DFT (r2SCAN) gives interstitial H near the interface of SiO2 on Si0.5Ge0.5(001) strained to Si (8.6 Å into the Si0.5Ge0.5 from interface 1, bonded to 1 Ge + 1 Si at charge +1, bonded to 1 Si at charge -1) (remark: one site in one model; shallow levels aren't counted; includes a wider rearrangement of the stack) a thermodynamically stable charge state for EF at the Si0.5Ge0.5 valence band maximum of 1 e and a q(EF = E_CBM), Si0.5Ge0.5 of -1 e.
TASK gives N on Si's site near the interface of pseudomorphic Si0.5Ge0.5 on Si(001) (3.1 Å into the Si from interface 1) (remark: one site in one model; shallow levels aren't counted) a thermodynamically stable charge state for EF at the Si0.5Ge0.5 valence band maximum of 0.00 e and a q(EF = E_CBM), Si0.5Ge0.5 of -1 e.